When a single Cu adatom on H-terminated Si(110) (one H per surface Si atom) (before reaction with the surface) is calculated with GGA-PBEsol (remark: the same calculation in r2SCAN+rVV10 missed its lab check), the adsorption energy relative to the isolated gas-phase atom (positive = exothermic) is 2.14 eV.

We ran RPBE on a single silver adatom on a bare TiN(100) surface (before reaction with the surface) (remark: the same calculation in r2SCAN+rVV10 missed its lab check) and found that its adsorption energy relative to the isolated gas-phase atom (positive = exothermic) is 0.96 eV.